First-principles data

r²SCAN run on Ti (P6_3/mmc, #194), unsupported Ø 0.61 nm nanowire with [2-1-10] axial orientation, made, 5 atoms per unit cell (remark: not checked against measurements; partly reconstructed from the ideal cut; magnetic here, unlike the bulk, perhaps spuriously) finished: energy ΔE above the bulk crystalline phase (T = 0 K) = 1.520 eV per atom, excess energy per unit nominal surface area at 0 K = 2.15 J/m2
r²SCAN run on alpha-Al2O3 (R-3c, #167), complex formed by substitutional germanium on the aluminum site and substitutional germanium on the aluminum site, most stable configuration of each charge state (remark: the pair may not be bound; not checked against measurements) finished: lowest principal elastic dipole moment at charge -2 and E_F = E_v (positive sign: defect expands the lattice) = 16.0 eV, median eigenvalue of P_ij for q = -2 and E_F = E_v (positive = lattice expansion) = 50.6 eV, maximum eigenvalue of the elastic dipole tensor P_ij for q = -2 and E_F = E_VBM (positive = expansive) = 54.4 eV
r²SCAN run on In-Ga-O in the amorphous phase (In:Ga at. ratio 2:1), O atom (bonded to 3 In and 1 Ga; 2.77 Å from the defect) at interstitial H (charge -1; as a hydroxyl; nearest metals In at 2.5 Å, Ga at 2.7 Å, In at 2.8 Å, In at 2.8 Å and Ga at 2.9 Å) (remark: such values missed their lab check; a learned potential made the glass; it may ionize in a larger cell; metals trap two of the electrons, and in HSE06 such forms are almost never as stable as charge +1; includes a lasting rearrangement of the glass) finished: NQCC C_Q for ¹⁷O = 2.02 MHz, EFG asymmetry parameter η = 0.40
optB88-vdW//rev-vdW-DF2 run on reaction C2H2* → 2 CH* on Ru/Si-terminated CsCl-type RuSi(110) precovered with 14.4 Si per nm², A = 0.97 nm² (remark: not checked against measurements; the surface itself rearranges; an adsorbed state may be short-lived) finished: reaction energy for separately adsorbed reactants and products = -1.32 eV
PBEsol run on Q³ α-cristobalite SiO2(101) surface (4.9 SiOH nm⁻²), band of the O-H stretch of hydrogen-bonded OH bonded to Si (one mode per cell) at the reacting site before the step Ga-O-H* + HfCl4 → Ga-O-HfCl3* + HCl (earlier: GaMe3 binds at O-H and loses Me as CH4, then H2O replaces the grafted group's Me with OH, releasing CH4 (twice)), simulation cell of 1.6 nm² (remark: such values missed their lab check in r2SCAN+rVV10; another conformer than in r2SCAN+rVV10) finished: harmonic vibrational wavenumber ν̃ = 3276 cm⁻¹
LAK ΔSCF on r²SCAN geometries run on In-Zn-O in the amorphous phase (In:Zn at. ratio 1:2), O atom (of a hydroxyl; neighbours Zn at 2.07 Å (which has 4 O), Zn at 2.09 Å (4 O), Zn at 2.20 Å (4 O); H at 0.976 Å; 0.98 Å from the defect) at interstitial H (charge -1; as a hydroxyl; nearest metals Zn at 2.5 Å, Zn at 2.6 Å, Zn at 2.6 Å, In at 2.7 Å and In at 2.7 Å) (remark: a learned potential made the glass; it may ionize in a larger cell; metals trap two of the electrons, and in HSE06 such forms are almost never as stable as charge +1; includes a lasting rearrangement of the glass; without the cell's charged background, about 0.2 eV higher per unit of positive charge) finished: O 1s core-level binding energy shift relative to the O average in the defect-free film = 1.57 eV
r²SCAN run on Ga-Zn-O in the amorphous phase (Ga:Zn at. ratio 5:1), O atom (bonded to 2 Ga and 1 Zn; 3.82 Å from the defect) at interstitial H (charge -1; as a hydroxyl; nearest metals Ga at 2.3 Å, Ga at 2.5 Å, Ga at 2.6 Å, Zn at 2.7 Å and Ga at 2.9 Å) (remark: such values missed their lab check; a learned potential made the glass; metals trap two of the electrons) finished: NQCC C_Q for ¹⁷O = 4.93 MHz, EFG asymmetry parameter η = 0.58
rev-vdW-DF2//r²SCAN+rVV10 run on SiMe3Cl adsorbed on fluorinated bixbyite Y2O3(111), with 9.3 F per nm², coverage 0.52 per nm², reacted: split into SiC3H9 (on O) and Cl (on Y), 1 Si-Cl bond opened (remark: not checked against measurements; one of several forms of this termination; other products may be lower) finished: adsorption energy with surface reaction, referenced to the gas-phase molecule (exothermic negative) = -1.57 eV
r²SCAN on r²SCAN+rVV10 geometries run on structurally distorted (100)-oriented cubic TaN with a bare surface, N atom (bonded to H and 2 C, and to Ta of the surface) of intact adsorbed HNMe2, adsorbed at a surface density of 0.65 × 10¹⁴ per cm² (remark: the thin slab distorts; the surface is metastable, as it has a lower form) finished: ground-state Bader charge of N = -1.19 e, N Bader charge (core-hole state, incl. hole charge) = -1.27 e, number of electrons gained by the adsorbate on core-hole formation from Bader analysis, which overestimates the charge transfer = 0.45
HSE06 on r²SCAN+rVV10 geometries run on ZrO2 in the tetragonal P42/nmc phase with 3.12% anion-site N substitution and compensating vacancies on 1.56% of the O sites, constrained to polar-phase (001) (ε_biaxial = -2%), own most stable orientation, Zr32O61N2 per cell (remark: not checked against measurements) finished: offset of the highest occupied level from that of the polar Pca2_1 film, aligned at the anions = 0.33 eV, E_CBM − E_CBM(polar Pca21 film), aligned at the anions = 0.49 eV
r²SCAN ΔSCF on r²SCAN+rVV10 geometries run on hydroxylated MgO(111), with 13.1 bridging OH per nm², surface O atom (bonded to 3 Mg, and to Mg of the adsorbate; level with the adsorbate-free surface's top heavy atom) beside the adsorbed product of the step O-Mg(C5H5)* + O3 → O-Mg(C5H5O3)* (earlier: MgCp2 binds at O-H and loses Cp as CpH), coverage 1.09 per nm² (remark: its lab check passed, but had no case like this; the product may have lower forms) finished: O 1s binding energy (referenced to the vacuum level of the adsorbate-free surface, calibrated to one measured line) = 531.39 eV, E_B(O 1s) − E_B(substrate O 1s) = -0.84 eV, initial-state term of ΔE_B(O 1s) relative to the substrate line = -0.91 eV, final-state (screening) contribution to the O 1s binding energy shift from the substrate line = 0.07 eV
r²SCAN run on O vacancy with added F near the interface of monoclinic HfO2(001) on amorphous SiO2, within monoclinic HfO2, 5.9 Å away from interface no. 1 (remark: one site in one model; not checked against measurements) finished: passivation reaction energy (negative if exothermic) exchanging atoms with F2 molecules (Fermi level at mid-gap of monoclinic HfO2) = -5.93 eV, passivation reaction energy (negative if exothermic) from HF, releasing 1/2 H2 (Fermi level at mid-gap of monoclinic HfO2) = -3.12 eV
HSE06 run on a-InGaZnO4 with interstitial O, at a site where it rests at charge 0 as a peroxide ion, with O bonded to Ga at 2.00 Å, Zn at 2.28 Å, and O bonded to Ga at 1.93 Å, Zn at 2.14 Å, In at 2.43 Å (remark: a learned potential made the glass; not checked against measurements, and a related check on crystals missed; one site in one model) finished: (0/-2) thermodynamic transition level above the valence band edge = 1.34 eV
rev-vdW-DF2 run on bare (111)-oriented nickel surface, ordered monolayer of the alcohol C10H5F17O (R-OH → RO* + ½ H2, R = 1H,1H,2H,2H-perfluorodecyl), 3.21 × 10¹⁴ molecules/cm², 1 per cell (remark: this kind of calculation missed its lab check) finished: molecular layer thickness, taken as the vertical distance from the uncoated surface's top atom to the layer's top atom, H not counted = 11.9 Å
PBEsol on HSE06 geometries run on wurtzite GaN (P63mc), Pt on Ga's site, charge +1, spin 1, about Cs symmetry, nucleus: Ga with 4 N at 1.93 to 1.99 Å, 3.24 Å from the atom with the most spin, mean of 2 alike (remark: the ground state is unsure; the isotropic part lacks core polarization) finished: Fermi contact term for ⁶⁹Ga = 16.7 MHz, dipolar hyperfine coupling T(⁶⁹Ga) (A∥ = A_iso + 2T) = 2.43 MHz
HSE06//r²SCAN+rVV10 run on m-HfO2(-111), clean before modification, with 6.9 O nm⁻² converted to 2 Br each, cell area 1.31 nm² (remark: a rebuilt layer, which a real surface needn't reach) finished: change in vacuum level on surface modification, aligned to the potential in the slab interior = 2.15 eV
r²SCAN+rVV10 run on non-polar Pbcn phase of HfO2 with 3.12% of the cations replaced by Sc and 3.12% by P, cell and ions relaxed to zero stress, single Hf30ScPO64 SQS cell (remark: not checked against measurements) finished: total energy relative to the ferroelectric orthorhombic phase (Pca21) = 58.9 meV per formula unit
r²SCAN run on HfN (Fm-3m, #225), one He atom captured by the N monovacancy, 3 Hf and 3 N around the helium atom finished: He vibrational energy ħω (lowest of three modes, frozen host lattice) = 52 meV, intermediate ħω of the three localized He modes in a rigid host lattice = 81 meV, highest He vibrational frequency ħω in the rigid-lattice approximation = 81 meV
HSE06 on r²SCAN geometries run on amorphous In-Ga-Zn-O (In:Ga:Zn = 1:3:2), O atom (bonded to 2 In and 1 Ga; 2.82 Å from the defect) at an O vacancy holding one H (charge +1; as H on metal; the missing O was bonded to 2 In, 1 Ga and 1 Zn; nearest metals In at 2.0 Å, Zn at 2.1 Å, In at 2.4 Å, Ga at 3.0 Å and Ga at 3.3 Å) (remark: such values missed their lab check; a learned potential made the glass) finished: NQCC C_Q for ¹⁷O = 5.39 MHz
r²SCAN molecular dynamics run on initially clean Cu(111) with 4.6 O atoms added per nm², recoil ejection of O from the surface, O recoil perpendicular to and away from the surface, outermost site, 3 O–Cu surface bonds, cell area 0.66 nm², 0 K (remark: not checked against measurements) finished: est. post-escape outward K.E. of O (recoil energy 5.092 eV) = 0.10 eV, est. post-escape outward K.E. of O (recoil energy 6.972 eV) = 2.09 eV
B3LYP-D4/C-PCM run on fourth transition structure for aqueous-phase cleavage of Si-N in SiF3-NHSiH3 by HF, as a cluster model of silicon nitride, 4 further explicit waters, etchant at 1 mol/L, associative path; at this point: Si-N breaks and H transfer finished: Si-N bond distance (bond to the leaving group) = 3.164 Å, imaginary frequency (absolute value) = 62 cm⁻¹
rev-vdW-DF2 run on β-Si3N4(0001) with 6.0 NH2 and 6.0 NH per nm², band of the C-C stretch of CH3 bonded to C (mixed with the skeletal bend at C bonded to three C and Hf; one mode per cell) at the reacting site after the step N-H* + Hf(MeCp)2Me(OMe) → N-Hf(MeCp)2(OMe)* + CH4, 1.5 nm² cell (remark: the product may have lower forms) finished: mean length of the bonds involved in the stretch = 1.500 Å
r²SCAN+rVV10 run on Si2Cl6 adsorbate on the (110) face of fluorinated rutile TiO2, 5.2 terminal F/nm² and 5.2 bridging F/nm², molecular adsorbate, areal density 0.87 nm⁻² (remark: not checked against measurements; depends on the slab's thickness; the surface is metastable, as it has a lower form; at best metastable, as a reacted form is lower in r2SCAN+rVV10) finished: adsorption energy (negative if bound) = -0.53 eV
HSE06 run on an N vacancy near the interface of SiO2 on Si3N4, 1.1 Å into the amorphous SiO2 from interface 1, at a site bonded to 3 Si (remark: one site in one model; the defect moves or rebonds away from this site; its rebonding leaves an atom further out short of a bond) finished: closest Si–Si distance across the vacancy at charge 0 = 2.93 Å